Computed values

Within PBE0-D3(BJ) on r2SCAN+rVV10 geometries, the reaction As-Se + HCl → As-Cl + H-Se of one molecule with one As-Se bond in As2Se3 glass (at one 2.42 Å bond picked as typical, with the attacked As bonded to 3 Se, and the leaving Se to 2 As at an angle of 100° to the bond) (remark: not checked against measurements; a learned potential made the glass) is found to have a relative energy ΔE of the reactant complex (free gas + empty glass = 0) of 0.66 eV.